DFT results

| compound | system | theory | remark | nuclear quadrupole coupling constant C_Q of ¹⁷O [MHz] |
|---|---|---|---|---|
| amorphous InGaZnO4 (cooled at 3 K/ps) | O atom (bonded to 2 In and 1 Zn at 1.96 to 2.11 Å), defect-free, quenched sample 8 | LAK on r2SCAN geometries | such values missed their lab check; a learned potential made the glass; the sign means little, as η is near 1 | 4.44 |